First-principles data

Task: estimate the DFT-r2SCAN result for tetragonal Ca3Ag2Sn in P4/mmm, #123.
Answer: worst-axis ρ0λ 30.9 ×10⁻¹⁶ Ω m²

Task: estimate the DFT-r2SCAN result for rhombohedral Ti3Ni4 in R-3, #148.
Answer: worst-axis ρ0λ 20.7 ×10⁻¹⁶ Ω m²

Q: What does DFT-r2SCAN give for YPd2P2 in I4/mmm?
A: The worst-axis ρ0λ is 19.1 ×10⁻¹⁶ Ω m².

Task: estimate the DFT-r2SCAN result for hexagonal Zr4GeC2Bi in P-6m2, #187.
Answer: worst-axis ρ0λ 38.1 ×10⁻¹⁶ Ω m²

Task: estimate the DFT-r2SCAN result for monoclinic NiSbAs in P2/m, #10.
Answer: worst-axis ρ0λ 22.4 ×10⁻¹⁶ Ω m²

Q: What does DFT-r2SCAN give for tetragonal NbNiRhGa in I-4m2, #119?
A: The worst-axis ρ0λ is 73.5 ×10⁻¹⁶ Ω m² and the current spin polarization is 2 %.

Task: estimate the DFT-r2SCAN result for orthorhombic Rb3GaPb4 in Pmmn, #59.
Answer: worst-axis ρ0λ 952 ×10⁻¹⁶ Ω m²

Q: What does DFT-r2SCAN give for LaMg4Si2 in P42/mnm?
A: The worst-axis ρ0λ is 25.1 ×10⁻¹⁶ Ω m².

Task: estimate the r²SCAN+rVV10 result for monoclinic BiIn2SbTe4 in P2/m, #10.
Answer: worst-axis ρ0λ 354 ×10⁻¹⁶ Ω m²

Q: What does DFT-r2SCAN give for monoclinic Ta2V4Co3C3 in C2/c, #15?
A: The worst-axis ρ0λ is 25.9 ×10⁻¹⁶ Ω m² and the current spin polarization is 3 %.

Task: estimate the DFT-r2SCAN result for orthorhombic Cr2P in Pnma, #62.
Answer: worst-axis ρ0λ 35.5 ×10⁻¹⁶ Ω m²

Task: estimate the DFT-r2SCAN result for tetragonal LaNi9Ge4 in I4/mcm, #140.
Answer: worst-axis ρ0λ 17.7 ×10⁻¹⁶ Ω m²

Q: What does DFT-r2SCAN give for orthorhombic Sr3Ni2Ga3 in Cmcm, #63?
A: The worst-axis ρ0λ is 77.0 ×10⁻¹⁶ Ω m².

Q: What does DFT-r2SCAN give for ScTaMn4 in R3m?
A: The worst-axis ρ0λ is 21.0 ×10⁻¹⁶ Ω m² and the current spin polarization is 60 %.

Task: estimate the DFT-r2SCAN result for trigonal V3W2Cr4 in P-3m1, #164.
Answer: worst-axis ρ0λ 10.4 ×10⁻¹⁶ Ω m²

Q: What does DFT-r2SCAN give for tetragonal Ca2Pd3CuSb4 in P-4m2, #115?
A: The worst-axis ρ0λ is 27.5 ×10⁻¹⁶ Ω m².